With r²SCAN+rVV10//rev-vdW-DF2, we obtain for the reaction cyclo[C(CH2CH3)(O)CHCHCHCH]* → (EtCp)* + O* on Ir(100) (remark: the same calculation in rev-vdW-DF2 missed its lab check) an E$_a$ from the adsorbed reactant of 0.73 eV.
With RPBE//rev-vdW-DF2, we obtain for NH$_3$* → NH$_2$* + H* on a RuSi(110) slab (CsCl type, Ru/Si-terminated) with a preadsorbed N coverage of 6.2 nm⁻² (surface cell area 0.97 nm²) (remark: the surface itself rearranges) an E$_a$ from the adsorbed reactant of 1.44 eV and a coverage-induced shift of the transition-state energy from its clean-surface value, both relative to the gas phase of -0.31 eV.